Task: estimate the DD-PBE0 on HSE06 geometries result for a substitutional Mn impurity at the Zn site (Mn$_{Zn}$) in wurtzite ZnO [P6$_{3}$mc, No. 186] (charge +1, spin 2, about Cs symmetry, nucleus: Zn with 4 O at 1.95 to 2.00 Å, 3.32 Å from the atom with the most spin, mean of 2 alike) (remark: the isotropic part lacks core polarization).
Answer: isotropic ⁶⁷Zn hyperfine coupling a 1.91 MHz and axial ⁶⁷Zn hyperfine coupling b (A∥ = a + 2b) 0.21 MHz